First-principles data

* bare (111)-oriented aluminum surface, Ta atom (in Cl4Ta; bonded to 4 Cl, and to 4 Al of the surface) of the adsorbed product of the step TaCl5 → TaCl4* + Cl*, coverage 0.91 per nm²: r2SCAN on r2SCAN+rVV10 geometries (remark: the product may have lower forms) ground-state Bader charge of Ta 0.83 e, Bader charge on core-ionised Ta, counting the hole's positive charge 0.25 e, Bader electrons gained by the adsorbate upon core-hole creation (overestimates the charge transfer) 1.39
* W in Pm-3n, Ta on W's site, the lowest of the inequivalent sites: DFT (r2SCAN) q_Bader(Ta) 0.88 e, μ(Ta) 0 μ_B, V_rel 1.8 Å³, minimum Ta-W distance 2.55 Å
* molybdenum hemicarbide (Mo2C) in No. 60, one added atom of tantalum, having taken the site of one Mo, which it pushed off: DFT (r2SCAN) q_Bader(Ta) 1.41 e, μ(Ta) 0 μ_B, V_rel 18.4 Å³, minimum Ta-C distance 2.12 Å
* nickel disilicide (NiSi2) in No. 225, tantalum interstitial (Ta_i): DFT (r2SCAN) q_Bader(Ta) 0.81 e, μ(Ta) 0 μ_B, V_rel 18.1 Å³, minimum Ta-Si distance 2.50 Å, minimum Ta-Ni distance 2.80 Å